1. thermal ALD of NiSi on Ni/Si-terminated NiSi(010) (axes b < a < c) from NiCp2, then SiH4, then H2, doses: 10 Pa for 2 s then 100 Pa for 10 s then 100 Pa for 10 s, with 5 s purges: a mean-field microkinetic model on r2SCAN+rVV10//rev-vdW-DF2 (worse than guessing on published processes) (remark: this model missed its lab check; growth from the precursor alone may be false; the model has no sink for the precursor's carbon, so any that stays limits growth; no growth of NiSi; that may be false, as this functional puts deposition too far uphill) net Ni growth per cycle (100 °C) 0.0052 atoms/nm², net Si growth per cycle (100 °C) 0.010 atoms/nm²
2. thermal atomic layer deposition of nickel on Ni(111) from Ni(dmap)2 and HCOOH, dosed in that order, doses: 10 Pa for 2 s then 100 Pa for 10 s, with 5 s purges, dmap: 1-dimethylamino-2-propoxide: a mean-field microkinetic model on r2SCAN+rVV10//rev-vdW-DF2 (worse than guessing on published processes) (remark: this model missed its lab check; the model has no sink for the precursor's carbon, so any that stays limits growth; self-limited growth, with solid C favoured) net Ni growth per cycle (200 °C) 0.25 atoms/nm², net Ni growth per cycle (300 °C) 1.9 atoms/nm², net Ni growth per cycle (400 °C) 3.5 atoms/nm²
3. thermal ALD of NiSi2 on Si-terminated NiSi2(111) from Ni(EtCp)2, then SiH4, doses: 10 Pa for 2 s then 100 Pa for 10 s, with 5 s purges: a mean-field microkinetic model on RPBE//rev-vdW-DF2 (worse than guessing on published processes) (remark: this model missed its lab check; growth from the precursor alone may be false; the model has no sink for the precursor's carbon, so any that stays limits growth; saturation is unsure, as dense layers rebuild the surface; no growth of NiSi2; that may be false, as this functional puts deposition too far uphill) net Ni growth per cycle (100 °C) 0.00 atoms/nm², net Si growth per cycle (100 °C) 0.00 atoms/nm², net Ni growth per cycle (200 °C) 0.00 atoms/nm², net Si growth per cycle (200 °C) 0.00 atoms/nm², net Ni growth per cycle (300 °C) 0.00 atoms/nm², net Si growth per cycle (300 °C) 0.00 atoms/nm²